Simulation summary

| Compound | Symmetry | Case | Theory | Remark | Result |
|---|---|---|---|---|---|
| Pd₆CoFe | P4/mmm | under 10 GPa pressure | PBEsol | - | density of states N(E) averaged over approximately E_F ± 0.2 eV 1.272 states/eV per atom; spin polarisation near the Fermi level -59.91 %; largest on-site spin moment 3.211 Bohr magnetons |
| Mn3ZnC2 | P63/mmc | spins ferromagnetic | AM05 | doubtful: it includes the strain energy of another functional's geometry | enthalpy of formation -0.1 eV atom⁻¹ |
| MoNbTaZrS₈ | Pmm2 | - | TM | doubtful: it includes the strain energy of another functional's geometry | enthalpy of formation -1.1 eV atom⁻¹ |
| BiZnBaNa | F4̄3m | - | PBEsol | - | mean atomic volume 31 Å^3/atom |